The point defect V_Y× (20-fold site) in YRh₂Pt (space group C2/m, #12) (36-atom cell, from the pure elements) was studied in MACE-MPA-0 (machine-learned potential), where its energy of formation equals 5.07 eV.